formula & space group & system & method & formation energy from the elements [eV/atom] & experiment \\
\hline
tetragonal tantalum selenide Ta₂Se & P4/nmm, no. 129 & - & vdW-DF-cx & -0.47 & - \\
rhombohedral chromium molybdenum oxide CrMoO₃ & R3̄, no. 148 & - & HSE06 & -2.02 & - \\
FeNi3 & R-3m & - & r²SCAN & -0.12 & - \\
rhombohedral ReIr₃ intermetallic & R3̄, no. 148 & - & r²SCAN & -0.12 & - \\
hexagonal LaCu₂Ag₃ intermetallic & P6/mmm, no. 191 & - & r²SCAN & -0.10 & - \\
rhombohedral Bi₂Te₃ & R3̄m, no. 166 & NSP calculation & r²SCAN+rVV10 & -0.27 & Bi2Te3 (R-3m): formation enthalpy = -77.4 kJ/mol (298 K) \\
GdYH3 & Fd-3m & - & r²SCAN & -0.67 & - \\
hexagonal samarium cobalt boride SmCo₃B₂ & P6/mmm, no. 191 & NSP calculation & GGA-PBE & -0.43 & - \\
tetragonal rubidium zirconium fluoride Rb₃ZrF₇ & P4/mbm, no. 127 & - & r²SCAN & -3.51 & - \\
LiHf2Al3 & R-3m & - & r²SCAN & -0.36 & - \\
triclinic Mo₃O₈Cl₂ & P1, no. 1 & - & r²SCAN+rVV10 & -1.89 & - \\
cubic cesium thallium bismuth fluoride Cs₂TlBiF₆ & Fm3̄m, no. 225 & - & r²SCAN & -2.60 & - \\
rhombohedral BeCr₁₂GeO₂₁ & R3, no. 146 & - & HSE06 & -2.29 & - \\
Ca2ScSbO6 & P21/c & - & r²SCAN & -2.97 & - \\
orthorhombic RbCdBrCl₂ & Imma, no. 74 & - & r²SCAN & -1.65 & - \\
monoclinic yttrium scandium oxide Y₂Sc₃O₇ & C2/m, no. 12 & - & GGA-PBE & -3.43 & - \\
monoclinic Hg₂AsCl₂ & C2/m, no. 12 & - & GGA-PBE & -0.45 & - \\
rhombohedral CaH(BH₄) & R3, no. 146 & - & r²SCAN & -0.42 & - \\
Ta3CN & Pnma & no spin & r²SCAN+rVV10 & -0.76 & - \\
triclinic Li₃Ag₃Sb₂S₆ & P1, no. 1 & - & r²SCAN+rVV10 & -0.63 & - \\
Cs2MnPdCl6 & P4/mmm & - & r²SCAN+U+rVV10 & -1.66 & - \\
KGdPt4 & F-43m & - & r²SCAN & -0.74 & - \\
orthorhombic YTh₂Ni₃Al₃ intermetallic & Amm2, no. 38 & NSP calculation & r²SCAN & -0.61 & - \\
tetragonal gadolinium copper arsenide GdCuAs₂ & I4/mmm, no. 139 & - & r²SCAN & -0.91 & - \\
rhombohedral aluminum vanadium molybdenum oxide AlVMo₂O₆ & R3, no. 146 & - & r²SCAN+U & -2.42 & - \\
orthorhombic copper beryllium iodide CuBeI₃ & C222₁, no. 20 & - & r²SCAN+rVV10 & -0.45 & - \\
orthorhombic SrIF & Pnma, no. 62 & - & HSEsol & -3.01 & - \\
CaY2Te4 & C2/m & - & r²SCAN+rVV10 & -1.75 & - \\
orthorhombic tantalum iodide TaI₄ & Cmc2₁, no. 36 & - & r²SCAN+rVV10 & -0.52 & - \\
tetragonal calcium ruthenium phosphide CaRuP & P4/nmm, no. 129 & - & r²SCAN & -0.92 & - \\
cubic manganese tungsten nitride Mn₂WN₄ & Fd3̄m, no. 227 & - & r²SCAN & -0.46 & - \\
triclinic calcium lanthanum manganese oxide CaLa₈Mn₇O₂₄ & P1̄, no. 2 & - & r²SCAN+U & -3.05 & - \\